Calculated properties

## gas-phase protolysis PtH2(CH3)Cp + H2 → PtH3Cp + CH4
ωB97X-D3(BJ) results
Pt-H distance (new bond in the first product): 1.55 Å
Pt-H Mayer bond order (new bond in the first product): 0.88
Hirshfeld charge on the Pt in the first product: 0.25 e
H-C distance (new bond in the second product): 1.10 Å
H-C Mayer bond order (new bond in the second product): 1.00

## SiH3CH3* → CH3* + SiH3* over NiSi(111) terminated by Ni and Si, acac precoverage 1.9 nm⁻², 1.54 nm² cell, acac: acetylacetonate
harmonic transition-state theory on rev-vdW-DF2 results
remark: this method missed its lab check on clean surfaces' barriers; only an estimate, as no saddle converged
log10 of the forward rate constant in s⁻¹ (200 °C): -5.2
log10 of the forward rate constant in s⁻¹ (300 °C): -2.4
log10 of the forward rate constant in s⁻¹ (400 °C): -0.4
log10 of the backward rate constant in s⁻¹ (300 °C, per site at unit coverages): -9.3
log10 of the reaction probability per collision from the gas (300 °C, if the layer doesn't block it): -14.5

## Nb at the Cu(111)/TiN(111) coincidence interface with N-terminated TiN, area per solute 0.66 nm², supercell with 4:3 surface cells, rotation angle 30°, in-plane strains in TiN of -2.4% and -2.4%
r2SCAN results
remark: not checked against measurements; an idealized interface, with no sites tried inside the TiN; may depend strongly on the coverage; the two sides sheared, so it depends on the coverage
free-surface segregation energy from a substitutional site in bulk Cu (negative if bound) (solute on the Cu fracture surface): -0.03 eV

## amorphous In-Ga-Zn oxide (In:Ga:Zn = 1:1:2), O atom (neighbours Zn at 1.88 Å (which has 3 O), Zn at 1.98 Å (4 O), Zn at 2.07 Å (4 O), In at 2.17 Å (6 O); 3.48 Å from the defect) at an O vacancy with one H 4.3 Å away (charge -1; as H on metal; the missing O was bonded to 2 In and 2 Zn; the metals nearest to the vacant site are In at 1.7 Å, Zn at 1.9 Å, Zn at 2.0 Å, Zn at 2.6 Å and Zn at 3.3 Å)
LAK ΔSCF on r²SCAN geometries results
remark: not checked against measurements; a learned potential made the glass; it may ionize in a larger cell; metals trap two of the electrons, and in HSE06 such forms are almost never as stable as charge +1; includes a lasting rearrangement of the glass; without the cell's charged background, about 0.2 eV higher per unit of positive charge
core-level O 1s binding-energy shift (relative to its element's mean in the defect-free film): 0.16 eV

## diamond cubic Si, Ni_i-In_Si complex, lowest-energy configuration for each charge state
HSE06 results
lowest principal value of the elastic dipole (positive if it expands the crystal) (charge -1, Fermi level at the valence band top): 8.7 eV
middle principal value of the elastic dipole (positive if it expands the crystal) (charge -1, Fermi level at the valence band top): 8.7 eV
highest principal value of the elastic dipole (positive if it expands the crystal) (charge -1, Fermi level at the valence band top): 9.9 eV

## amorphous In-Zn oxide (In:Zn = 5:1), O atom (bonded to 4 In; 2.80 Å from the defect) at interstitial H (charge -1; as H on metal; nearest metals In at 1.8 Å, In at 2.2 Å, In at 2.8 Å, In at 3.0 Å and In at 3.3 Å)
HSE06 on r²SCAN geometries results
remark: such values missed their lab check; a learned potential made the glass; the structure isn't a minimum in HSE06; usually not the lowest form at this charge
quadrupole coupling C_Q of ¹⁷O: -2.00 MHz

## a-Ga-Zn-O (cation ratio Ga:Zn = 5:1), O atom (bonded to 2 Ga and 1 Zn; 2.49 Å from the defect) at an O vacancy holding one H (charge -1; as H on metal; the missing O was bonded to 3 Ga; nearest metals Ga at 1.5 Å, Ga at 1.5 Å, Ga at 1.8 Å, Ga at 3.3 Å and Ga at 3.5 Å)
LAK on r²SCAN geometries results
remark: such values missed their lab check; a learned potential made the glass; metals trap two of the electrons
quadrupole coupling C_Q of ¹⁷O: 5.68 MHz

## amorphous phase of Ni3Al, MQ structure, ferromagnetic initial magnetization
PBEsol results
remark: a learned potential made the glass
shortest distance from Al to the nearest Al: 2.57 Å
shortest distance from Al to the nearest Ni: 2.25 Å
shortest distance from Ni to the nearest Ni: 2.22 Å